With r2SCAN, we obtain for the F-C pair (Fᵢ–C_Si) in diamond cubic Si (charge -1, Cs but nearly C2v symmetry, local vibrational mode: the 2nd highest of 3) a harmonic wavenumber of 646 cm-1, a harmonic wavenumber (64-site cell, one k-point) of 640 cm-1 and a harmonic wavenumber (¹³C in place of ¹²C at the defect's C) of 625 cm-1.
Calculations on the band of the O-H stretch of hydrogen-bonded OH bonded to Si (one mode per cell) at the reacting site after the step Mo(CO)6 → Mo(CO)5* + CO on α-cristobalite SiO2(101) with 4.9 single silanols per nm² (1.6 nm² cell) with PBEsol (remark: such values missed their lab check in r2SCAN+rVV10; the product may have lower forms) yield a harmonic wavenumber of 3496 cm-1.
Calculations on Ca on Hf's site next to interstitial H in monoclinic HfO2 [P21/c] (charge -1, C1 symmetry, local vibrational mode: the 2nd highest of 3, a bend or wag of H across its bond to O) with HSE06 at r²SCAN's lattice yield a harmonic wavenumber of 1252 cm-1.
Calculations on the band of the antisymmetric C-H stretch of CH3 bonded to Si (6 modes per cell) at the reacting site after the step Ge-H* + SiMe3(NMe2) → Ge-SiMe3* + HNMe2 on 2×1-reconstructed (100) face of germanium with one hydrogen atom chemisorbed on every dimer atom (lateral cell size 1.3 nm²) with r²SCAN+rVV10 (remark: the product may have lower forms) yield a harmonic wavenumber (intensity-weighted mean) of 3093 cm-1, an anharmonic wavenumber (Morse estimate) of 2965 cm-1 and a harmonic wavenumber with D in place of H of 2287 cm-1.
Calculations on the vacancy-Si pair (V_Zn–Si_Ga) in GaInO₄Zn [P2/m] (Ga and Zn ordered in rows, charge -1, C1 symmetry, local vibrational mode: the highest of 4, mainly a stretch of O-Si) with r2SCAN (remark: its lab check passed, but had no case like this) yield a harmonic wavenumber of 951 cm-1, a harmonic wavenumber (³⁰Si in place of ²⁸Si at the defect's Si) of 939 cm-1 and a harmonic wavenumber (¹⁸O in place of ¹⁶O at an O 1.62 Å from the defect's Si) of 923 cm-1.
Calculations on the O-C pair (Oᵢ–C_Al) in alpha-Al₂O₃ (charge -1, C1 symmetry, local vibrational mode: the 2nd highest of 3, mainly a stretch of O-C) with HSE06 at r²SCAN's lattice (remark: its lab check passed, but had no case like this) yield a harmonic wavenumber of 1254 cm-1.
With RPBE at r²SCAN's lattice, we obtain for the C-B pair (C_Si–B_Si) in beta-N₄Si₃ (charge +1, Cs symmetry, local vibrational mode: the highest of 4 found about its light atoms, mainly a stretch of N-C) (remark: further local modes may be missing) a harmonic wavenumber of 1279 cm-1.
Calculations on the band of the Al-N stretch of NH bonded to Al and N (mixed with the skeletal bend at NH2 bonded to Al and N; one mode per cell) at the reacting site after the step N2H4(g) → N2H3* + H* (at two bonded surface atoms (bare Al and bare N)) on clean AlN(10-10) (lateral cell size 1.2 nm²) with r²SCAN+rVV10 (remark: the product may have lower forms) yield a harmonic wavenumber of 660 cm-1 and a harmonic wavenumber with D in place of H of 617 cm-1.
With PBEsol at r²SCAN's lattice, we obtain for the C-P pair (Cᵢ–P_C) in 4H-CSi (4H polytype, charge +1, C1 symmetry, local vibrational mode: the 2nd highest of 2) (remark: may lie within the host's longitudinal optical band) a harmonic wavenumber of 942 cm-1.
With PBEsol, we obtain for the band of the C-H stretch of CH bonded to three C (3 modes per cell) at the reacting site after the step C-H* + SiMe3(NMe2) → C-SiMe3* + HNMe2 on H-terminated diamond(111) (one H per surface C atom) (lateral cell size 0.9 nm²) (remark: the product may have lower forms) a harmonic wavenumber (intensity-weighted mean) of 3026 cm-1.
With ωB97X-D3(BJ), we obtain for gaseous CoFCl⁺ (quintet, cation of: chlorofluorocobalt) a harmonic wavenumber (mode 1 of 4 in ascending order) of 46 cm-1, a harmonic wavenumber (mode 2 of 4 in ascending order) of 58 cm-1, a harmonic wavenumber (mode 3 of 4 in ascending order) of 498 cm-1 and a harmonic wavenumber (mode 4 of 4 in ascending order) of 824 cm-1.
With r²SCAN+rVV10, we obtain for the band of the symmetric C-H stretch of CH2 bonded to C and S (one mode per cell) at the reacting site after the step EtSH → SEt* + H* (EtSH dissociates at a bond to H) on Cu(111) with no preadsorbed species (lateral cell size 0.9 nm²) (remark: such values missed their lab check in r2SCAN+rVV10; the product may have lower forms) a harmonic wavenumber of 2975 cm-1, an anharmonic wavenumber (Morse estimate) of 2843 cm-1 and a harmonic wavenumber with D in place of H of 2168 cm-1.
Calculations on a C interstitial defect (Cᵢ) in zinc-blende GeSi (an ordered alloy, charge +1, C2v symmetry, local vibrational mode: the 2nd highest of 4, mainly a stretch of Ge-C) with HSE06 at r²SCAN's lattice yield a harmonic wavenumber (64-site cell, one k-point) of 725 cm-1.
Calculations on the band of the antisymmetric C-H stretch of CH3 bonded to Si (2 modes per cell) at the reacting site before the step Cl* + SiMe3* → SiMe3Cl (earlier: SiMe3Cl dissociates at its bond to Cl) on Ru(0001) with no preadsorbed species (lateral cell size 1.0 nm²) with r²SCAN+rVV10 (remark: such values missed their lab check in r2SCAN+rVV10) yield a harmonic wavenumber (intensity-weighted mean) of 3085 cm-1, an anharmonic wavenumber (Morse estimate) of 2956 cm-1 and a harmonic wavenumber with D in place of H of 2281 cm-1.
Calculations on gaseous OsO2F⁺ (singlet, cation of: fluorodioxoosmium) with ωB97X-D3(BJ) yield a harmonic wavenumber (mode 1 of 6 in ascending order) of 106 cm-1, a harmonic wavenumber (mode 2 of 6 in ascending order) of 213 cm-1, a harmonic wavenumber (mode 3 of 6 in ascending order) of 363 cm-1, a harmonic wavenumber (mode 4 of 6 in ascending order) of 807 cm-1, a harmonic wavenumber (mode 5 of 6 in ascending order) of 1083 cm-1 and a harmonic wavenumber (mode 6 of 6 in ascending order) of 1172 cm-1.
Calculations on a H interstitial defect (Hᵢ) in rutile O₂Ti [P4₂/mnm] (charge +1, Cs symmetry, local vibrational mode: the 2nd highest of 2, a bend or wag of H across its bond to O) with RPBE at r²SCAN's lattice (remark: the perfect host has unstable modes in r2SCAN) yield a harmonic wavenumber of 1024 cm-1.
Calculations on gaseous GeOI2 (name: diiodooxogermanium) with ωB97X-D3(BJ) yield a harmonic wavenumber (mode 1 of 6 in ascending order) of 76 cm-1, a harmonic wavenumber (mode 2 of 6 in ascending order) of 160 cm-1, a harmonic wavenumber (mode 3 of 6 in ascending order) of 181 cm-1, a harmonic wavenumber (mode 4 of 6 in ascending order) of 243 cm-1, a harmonic wavenumber (mode 5 of 6 in ascending order) of 311 cm-1 and a harmonic wavenumber (mode 6 of 6 in ascending order) of 1012 cm-1.
With r2SCAN, we obtain for the O-Cd pair (O_P–Cd_In) in zinc-blende InP (charge 0, C3v symmetry, local vibrational mode: the 2nd highest of 2, in a phonon gap) (remark: its lab check passed, but had no case like this; the structure may be metastable in r2SCAN) a harmonic wavenumber of 227 cm-1, a harmonic wavenumber (64-site cell, one k-point) of 237 cm-1 and a harmonic wavenumber (¹⁸O in place of ¹⁶O at the defect's O) of 217 cm-1.
Calculations on gaseous LaCl2⁺ (singlet, cation of: lanthanum dichloride) with ωB97X-D3(BJ) yield a harmonic wavenumber (mode 1 of 3 in ascending order) of 81 cm-1, a harmonic wavenumber (mode 2 of 3 in ascending order) of 399 cm-1 and a harmonic wavenumber (mode 3 of 3 in ascending order) of 400 cm-1.
Calculations on the H-vacancy pair (Hᵢ–V_O) in monoclinic O₂Zr [P2₁/c] (charge +1, at a 3-fold site of O, C1 symmetry, local vibrational mode: the highest of 2) with r2SCAN (remark: the H fills the vacancy) yield a harmonic wavenumber of 1319 cm-1 and a harmonic wavenumber (D in place of the defect's H) of 947 cm-1.